crystal; symmetry; functional; mean nearest-neighbour (NN) distance of ruthenium for a coordination number of 6 [Å]
HfTaRu2O8; C2/m; r2SCAN; 2.019